| crystal | symmetry | case | method | remark | result |
|---|---|---|---|---|---|
| hexagonal Ta2AlC | P63/mmc, hexagonal | N(i) diffusion, highest TS for 2D diffusion in the (001) plane, N coordination: 2 Al + 1 Ta | DFT-r2SCAN | - | Bader charge of N -2.07 e; Bader volume of N 13.6 Å³ |
| α-cristobalite SiO2(101) with 4.9 single silanols per nm² | - | reaction Al-O-H* + Sn(NMe2)4 → Al-O-Sn(NMe2)3* + HNMe2 (next cycle's ligand exchange; following O-H* + AlMe3 → O-AlMe2* + CH4 and then O-AlMe2* + H2O → O-AlMe(OH)* + CH4 and then O-AlMe(OH)* + H2O → O-Al(OH)2* + CH4; the grafted Al is bonded to one O and one OH of the surface), 1.63 nm² cell | RPBE//r2SCAN+rVV10 | not checked against measurements; includes a rearrangement of the surface; the starting surface has a lower form | adsorption energy before reaction (negative if bound) -0.05 eV |
| polar orthorhombic HfO2 | Pca21, orthorhombic | Al(Hf)–Al(Hf) center, charge -1, spin 1/2, about C1 symmetry, nucleus: Hf with 7 O at 2.03 to 2.30 Å, 2.2 Å from the atom with the most spin | r2SCAN on HSE06 geometries | this charge is never the stable one; the electron may be partly the host's own | net spin on the atom (in its Voronoi cell) -0.007 electrons |
| interstitial Mg atom in a-SiOₓ (x = 1.75) | - | charge state 0, averaged over the lowest-energy site in each cell | DFT-r2SCAN | this method missed its lab check; the glass is a bond-switching model | distance from Mg to its nearest atom 1.83 Å |
| β-Si3N4 | P63/m, hexagonal | Si(N)–H(i) center, N site, CN = 3 (Si), d_avg = 1.74 Å, M = 1 μB (q = +1), 0 μB (q = 0) | DFT-HSE06 | one charge is never the lowest (negative U) | mass-weighted displacement ΔQ between the charge states (+1/0) 2.56 amu^½ Å; largest displacement of an atom between the charge states (+1/0) 0.36 Å |
| amorphous multicomponent oxide with In, Ga and Zn cations in a mole ratio of 3:1:2 | - | Zn atom (neighbours O at 1.91, 1.91 and 2.01 Å; H at 1.70 Å; nearest metal In at 2.97 Å; 1.7 Å from the defect) at interstitial H (charge -1; as H on metal; nearest metals Zn at 1.7 Å, In at 1.9 Å, In at 2.2 Å, In at 2.8 Å and In at 3.2 Å) | DFT-r2SCAN | such values missed their lab check; a learned potential made the glass; usually not the lowest form at this charge | quadrupole coupling C_Q of ⁶⁷Zn 24.1 MHz; field-gradient asymmetry η 0.65 |
| Nb4 cluster adsorbed on monolayer MoTe2 | - | most stable configuration found, no reaction with the surface | DFT-PBEsol | the same calculation in r2SCAN+rVV10 missed its lab check | energy per atom relative to the bulk metal 2.84 eV |
| rutile TiO2 | - | Tc(Ti) defect, charge +1, spin 1, about C2 symmetry, nucleus: Ti with 6 O at 1.93 to 1.99 Å, 3.58 Å from the atom with the most spin, mean of 2 alike | DD-PBE0 on HSE06 geometries | hardly checked against measurements for such a metal | isotropic ⁴⁷Ti hyperfine coupling a -1.17 MHz; axial ⁴⁷Ti hyperfine coupling b (A∥ = a + 2b) -0.24 MHz |
| Si(100)-(2×1), with one Cl on each dimer atom | - | etch step Cl(g) → Cl (on the site's own Si), with the surface's P-Si and Si-Cl parted, and Si-Cl formed (the first reaction of Cl• near the Si-Si dimer bond of (*Si)2(*SiCl)SiCl; doped with P; P in place of a subsurface Si, two bonds from the site), 1.18 nm² cell | rev-vdW-DF2//r2SCAN+rVV10 | not checked against measurements; without the halogen atom's spin-orbit coupling | reaction energy (from the separated reactants to the product) -3.15 eV |
| reaction Ru(cymene)(tmm)* + O* → Ru(CH2C(CH)CH2)(cymene)* + OH* on Ru(0001) precovered with 7.5 O per nm² | - | 1.59 nm² cell, cymene: p-cymene, tmm: trimethylenemethane | harmonic transition-state theory on r2SCAN+rVV10//rev-vdW-DF2 | the same calculation in rev-vdW-DF2 missed its lab check on clean surfaces' barriers; may be too fast, as any rise to the separated fragments isn't counted | log10 of the forward rate constant in s⁻¹ (200 °C, per site at unit coverages) 4.4; log10 of the forward rate constant in s⁻¹ (300 °C, per site at unit coverages) 5.9; log10 of the forward rate constant in s⁻¹ (400 °C, per site at unit coverages) 6.9 |
| otherwise H-passivated Ge(001)-2×1 surface | - | reaction Si2H6(g) → SiH3* + SiH3* (dissociative adsorption; SiH3 goes to the Ge atom and SiH3 to the Sn atom) at neighbouring atoms of two dimers in one row (bare Ge and bare Sn), lateral cell area of 2.56 nm² | r2SCAN+rVV10 | not checked against measurements | adsorption energy before reaction (negative if bound) -0.49 eV; reaction energy (from the separated reactants to the product) -2.00 eV |
| dangling bond of As3≡Ga• type near the In0.5Ga0.5As(110)/Al2O3 interface | - | 1.2 Å into the In0.5Ga0.5As from interface 1, the upper (110) face of In0.5Ga0.5As against Al2O3, total charge +1, reaction: Ga-H → bare Ga + H in a nearby bond | HISS + transition-state theory with a kT/h prefactor | one path at one site in one model; the bonds that change differ from those named; not checked against measurements | log10 of the zero-point-corrected reverse rate per second (at 125 °C) 10.3; log10 of the zero-point-corrected reverse rate per second (at 400 °C) 11.6 |